DFT results

Within phonons alone in PBEsol, at 300 K, with spin-orbit coupling, cubic NbVTc2 [Fm-3m] is found to have a phonon-limited resistivity at 300 K, with spin-orbit coupling of 9.49 μΩ cm and a mean free path of electrons at 300 K, with spin-orbit coupling of 20.8 nm.
Within phonons alone in PBEsol, at 300 K, with spin-orbit coupling, monoclinic LaInSb2 [P21/m] is found to have a phonon-limited resistivity at 300 K, with spin-orbit coupling of 32.40 μΩ cm and a mean free path of electrons at 300 K, with spin-orbit coupling of 9.9 nm.